According to PET-MAD-S 1.6 (machine-learned potential), a (100)-oriented AlAs<sub>4</sub>In<sub>4</sub>P surface in No. 119 (6.3 Å thick film) has a surface energy per unit area of 0.70 J m-2.
At the HSE06 level, a (110)-oriented Br<sub>3</sub>HgRb surface in No. 12 (8.3 Å thick film) shows a calculated minimum vertical band gap of 3.796 eV.
According to PBEsol, a (0001) slab of EuCd2Sb2 (europium cadmium antimonide) in P-3m1 (7.4 Å slab) (remark: doubtful) has a density of states N(E) averaged over approximately E<sub>F</sub> ± 0.2 eV of 0.406 states/eV per atom.
According to r2SCAN, lutetium at the scandium position (site 1 of 3) in Au<sub>4</sub>RuSc<sub>5</sub> in No. 123 (10% Lu-doped) has a cell length a of 3.339 angstrom, a cell length c of 16.98 angstrom, a mean distance between the dopant and its 8 nearest neighbours of 2.971 angstrom and a relative variation of the volume per atom of 1.057 %.
At the LDA level, a neutral Si vacancy (site 2 of 5) in Ge2Si9C in Cm (48-atom cell) shows a calculated electronic gap between occupied and empty levels of 0.000 eV.
According to PBEsol, FeCo3Pt4Ni6 in Pm has a density of states N(E) averaged over approximately E<sub>F</sub> ± 0.4 eV of 1.236 states/eV per atom, a spin polarization near the Fermi level of -61.56 %, a highest spin magnetic moment among all atomic sites of 2.841 μ_B and a Co<sub>2</sub>Pt<sub>2</sub>Ni<sub>3</sub>–Fe<sub>2</sub>Pt<sub>2</sub>Ni<sub>3</sub> mixing energy (R-3m endmembers as reference) of -4.741 meV/atom.
According to PBEsol, a neutral vacant gallium site in Al<sub>3</sub>Ga<sub>2</sub>Mg<sub>3</sub>Pd in No. 157 (supercell size: 27 atoms, reference: pure elements) has an E<sub>f</sub> of 1.31 eV.
At the mBJ level, Ag<sub>2</sub>AlGaSSe<sub>3</sub> in No. 1 shows a median optical transition energy of 6.274 eV.
According to r2SCAN, copper at the cadmium position in chalcopyrite As<sub>2</sub>CdSn (site fraction 1/8) has a substitutional energy of 0.95 eV.
According to r2SCAN, a neutral vacant iron site (13-fold site) in Fe<sub>6</sub>Ge<sub>2</sub>Si in No. 157 (simulation box of 27 atoms) (remark: doubtful: the result may have an error that comes from the set-up or the analysis) has an average nearest-neighbor outward relaxation at the defect site of -0.024 angstrom.
At the HSE06 level, a (100)-oriented AsScSr surface in No. 129 (19.1 Å thick film) shows a density of states N(E) averaged over approximately E<sub>F</sub> ± 0.2 eV of 0.485 states/eV per atom.
According to r2SCAN, Cu<sub>2</sub>LiS<sub>2</sub>Se<sub>2</sub>Ta in No. 3 has a transverse acoustic velocity v<sub>T</sub> in polycrystalline form of 1.752 km s⁻¹ and a θ<sub>D</sub>^el of 200.7 K.
According to HSE06, the (110) surface of Ba2SrCa in P4mm (10.1 Å film) has an electron work function of 2.42 eV.
At the PBEsol level, a (110)-oriented NiPY<sub>2</sub> surface in No. 38 (8.3 Å thick film) shows a density of states N(E) averaged over approximately E<sub>F</sub> ± 0.2 eV of 0.655 states/eV per atom.
According to r2SCAN, a neutral Si vacancy (site 14 of 14) in SnGeSi14 in R3m (48-atom cell) has a calculated electronic gap between occupied and empty levels of 0.000 eV.
At the HSE06 level, Cu<sub>2</sub>In<sub>2</sub>Sb in No. 12 shows a density of states N(E) averaged over approximately E<sub>F</sub> ± 0.2 eV of 0.290 states/eV per atom.
According to r2SCAN+rVV10, a sheet of orthorhombic SiP2 in Pnma (1 layer) has an electron band mass of 0.26 m_e.
At the PBEsol+DMFT level, a (100)-oriented Fe<sub>3</sub>Ir surface in No. 59 (8.0 Å thick film) shows a largest local d moment surviving at long times in the paramagnet of 1.692 μ_B, a largest instantaneous d-shell magnetic moment of 2.383 μ_B and a quasiparticle mass renormalisation of 2.737.
At the HSE06 level, YPdBC in P4/nmm shows a density of states N(E) averaged over approximately E<sub>F</sub> ± 0.2 eV of 0.165 states/eV per atom.
According to PBEsol, a (11-20) thin film of AlAuTi (approximately 9 Å thick, with Ga on the outermost Al sites) has an electron work function of 4.68 eV.
According to rSCAN, a neutral vacant chromium site in Cr<sub>4</sub>HfW in No. 216 (simulation box of 24 atoms) has a density of states N(E) averaged over approximately E<sub>F</sub> ± 0.4 eV of 0.850 states/eV per atom.
At the TPSS level, Br<sub>2</sub>Cl<sub>3</sub>Cs<sub>2</sub>In in No. 42 shows a calculated energy gap of 3.31 eV.
According to HSE06, a (11-20)-oriented CaHPZn surface in No. 186 (4.0 Å thick film) has a z<sub>max</sub> − z<sub>min</sub> of the slab's atomic positions of 2.123 angstrom and a shortest interatomic distance of 1.664 angstrom.
According to N12, a (11-20)-oriented Hg<sub>2</sub>SeTe<sub>4</sub>Zn<sub>3</sub> surface in No. 160 (4.4 Å thick film) has an ionization potential (IP) of 5.13 eV.
At the r2SCAN+rVV10+SOC level, the neutral selenium self-interstitial in Pb<sub>4</sub>SSe<sub>3</sub> in No. 25 (supercell size: 32 atoms, reference: pure elements) (remark: doubtful: it includes the strain energy of another functional's geometry) shows an E<sub>f</sub> of 1.69 eV.
According to optB88-vdW, AlN<sub>2</sub>Y in No. 33 (remark: doubtful: it includes the strain energy of another functional's geometry) has a formation energy of -1.82 eV per atom.
At the HSE06 level, a (110)-oriented Nb<sub>3</sub>Ti<sub>7</sub> surface in No. 12 (13.0 Å thick film) (remark: doubtful: it includes the strain energy of another functional's geometry) shows a surface energy per unit area of 2.08 J m-2.
At the SOGGA11 level, lead at the indium position (site 1 of 3) in In<sub>5</sub>NiRh<sub>4</sub> in No. 123 (site fraction 1/20) (remark: doubtful: it includes the strain energy of another functional's geometry) shows a substitutional energy of 0.99 eV.
At the HISS level, a (10-11)-oriented In<sub>2</sub>NTi<sub>2</sub> surface in No. 166 (5.4 Å thick film) shows a calculated energy gap of 0.00 eV.
According to r2SCAN, a neutral Cu interstitial in InGa5N5As in Cm (36-atom cell) has a density of states N(E) averaged over approximately E<sub>F</sub> ± 0.4 eV of 0.082 states/eV per atom.
According to HSE06, Y substituting for Sn in 4H-SnS2 in P63mc (1 in 8) (remark: doubtful: it includes the strain energy of another functional's geometry) has a substitutional energy of -2.13 eV.
At the HSE06 level, Al<sub>3</sub>In<sub>2</sub>P<sub>5</sub> in No. 8 shows a calculated largest eigenvalue gap in the neighborhood of the Fermi level of 2.227 eV and a calculated electronic gap between occupied and empty levels of 2.227 eV.